First-principles data

PBEsol+D3(BJ) gives a sheet of SiP [R3m] (1 layer) (remark: doubtful) an electron effective mass of 0.24 electron masses.
DFT (PBEsol) predicts that lutetium scandium carbide (Lu3ScC3) [Cc, #9] has an electron effective mass of 0.11 electron masses.